DFT results

Mn₂RuZnC (space group P4/mmm) by PBEsol (remark: not the ground state) → net moment 0.79 μB/atom
Co<sub>4</sub>Cu<sub>3</sub>Ti (space group I4/mmm, no. 139), under 9 GPa by PBEsol → net moment 0.52 μB/atom